Simulation summary

bare Ru(0001) surface, inhibitor layer of butanal (bound by butanal → C4H7O* + ½ H2), 1.57 nm² cell, 0.6 molecules per nm² by r²SCAN+rVV10 => E$_{vac}$ − E$_F$ 4.63 eV